DFT results

Mg4ScSe5 in I4/mmm, (100) surface, 7.7 Å film
functional: r2SCAN meta-GGA
surface formation energy: 0.81 J/m^2

Sr2Mg2Zn3AuGa4 in Cm
functional: r2SCAN meta-GGA
volume per atom: 20.8 Å³/atom

RbIF, (101) film, about 8 Å thick (on the ordered crystal's own axes), with K for the outermost Rb
functional: r2SCAN meta-GGA
EA: 2.81 eV

Zr2VMnGe2 in P-4m2, (001) surface, 7.1 Å film
functional: DFT (PBEsol)
surface formation energy: 1.97 J/m^2

BaCaZnBi2 in Cmc21, (100) surface, 4.8 Å film
functional: HSE06 hybrid DFT
mean nearest-neighbour distance: 2.920 Å
z_max − z_min of the slab's atomic positions: 4.358 Å
minimum distance between any two atoms: 2.704 Å

Y2Ni4ZnAs3 in #115, neutral vacancy on the Ni sublattice (V_Ni) (site 2 of 3), 30-atom supercell, referenced to the pure elements
functional: r2SCAN meta-GGA
energy of formation: 0.52 eV

Nb4SnSe8 in #216
functional: PET-OMAD-S (machine-learned potential)
ΔEf: -0.78 eV atom⁻¹

Mg2YPd4Al in R-3m, (11-20) surface, 9.0 Å film
functional: r2SCAN meta-GGA
work function φ: 3.89 eV

TaWS3Se, P substituting for S (site 1 of 3) in a sheet, 1 in 18
functional: DFT (PBEsol)
substitution energy E_sub: 1.89 eV

Sr4GaSi3 in Pmm2
functional: HISS
remark: doubtful: the average over energy may be far from the value at the Fermi level itself, and can even change the other way
DOS within ~0.4 eV of EF: 0.233 states/eV per atom

Ca2Hf3O8 in C2/m
functional: DFT (PBEsol)
volume per atom: 13.9 Å³/atom

LiBa5Nb4O15 in #166
functional: TASK
DOS within ~0.4 eV of EF: 0.152 states/eV per atom

B1 magnesium telluride
functional: PET-OMat-S (machine-learned potential)
shear modulus (VRH average): 31.76 GPa
aggregate Young's modulus Y (VRH): 77.47 GPa
isotropic Poisson ratio (VRH): 0.220
longitudinal wave velocity of the polycrystalline aggregate: 4.321 km s⁻¹
vt (polycrystal): 2.590 km s⁻¹
ΘD (elastic): 285.6 K

GdSnO in #129, N-on-O substitution (N_O), on 1 of 8 sublattice sites
functional: HISS
DOS within ~0.4 eV of EF: 0.209 states/eV per atom
degree of spin polarisation around EF: 4.51 %
total magnetic moment per cell: 55.89 μB
largest local spin magnetic moment μ_spin: 6.926 μB

ZrZnGa2 in P4/mmm
functional: r2SCAN-L
volume per atom: 16.6 Å³/atom

TiTaCo2 in #123, neutral Ti-on-Ta antisite defect (Ti_Ta), 32-atom supercell, referenced to the pure elements
functional: DFT (PBEsol)
energy of formation: -0.18 eV

Hg3Zn4Te7 in #8, Cu-on-Zn substitution (Cu_Zn) (site 4 of 4), on 1 of 12 sublattice sites
functional: HSE06 hybrid DFT
remark: doubtful: it includes the strain energy of another functional's geometry
substitution energy E_sub: 1.27 eV

IrGa2 in #189
functional: SevenNet-l3i5 (machine-learned potential)
second-order elastic constant C44: 23.33 GPa
isotropic Poisson ratio (VRH): 0.430
longitudinal wave velocity of the polycrystalline aggregate: 3.949 km s⁻¹
vt (polycrystal): 1.385 km s⁻¹
ΘD (elastic): 189.1 K

Co3Pt in I4/mmm, (100) surface, 3.6 Å film
functional: r2SCAN meta-GGA
work function φ: 4.71 eV

ScMoNi6 in #25, Mn-on-Mo substitution (Mn_Mo), on 1 of 4 sublattice sites
functional: DFT (PBEsol)
substitution energy E_sub: 0.44 eV

SrPtH4 in #71
functional: r2SCAN meta-GGA
lattice parameter along the a axis: 4.240 Å
cell parameter along the b axis: 4.933 Å
unit-cell parameter c: 7.074 Å

RbPdF6 in R-3m, (11-20) surface, 11.6 Å film
functional: HSE03
computed band gap: 0.00 eV

MoAs2 (molybdenum diarsenide) in #36, (100) facet, 9.7 Å slab
functional: DFT (PBEsol)
computed band gap: 0.00 eV
lab value: bulk MoAs2 (C2/m): band gap 0 eV (a metal, no gap)

beta-Mn-type Mo3Al2C, Zr-on-Mo substitution (Zr_Mo), on 1 of 12 sublattice sites
functional: DFT-LDA
remark: doubtful: it includes the strain energy of another functional's geometry
substitution energy E_sub: -0.94 eV